| compound | case | functional | remark | quadrupole coupling C_Q of ¹⁷O [MHz] |
|---|---|---|---|---|
| amorphous InGaZnO4 | O atom (bonded to 1 In and 2 Ga; 2.52 Å from the defect) at an O vacancy holding one H (charge -1; as H on metal; the missing O was bonded to 3 In and 1 Ga; nearest metals Ga at 2.0 Å, Ga at 2.2 Å, In at 2.3 Å, In at 2.3 Å and In at 2.9 Å) | HSE06 on r2SCAN geometries | such values missed their lab check; a learned potential made the glass; metals trap two of the electrons, and in HSE06 such forms are almost never as stable as charge +1; includes a lasting rearrangement of the glass | 6.79 |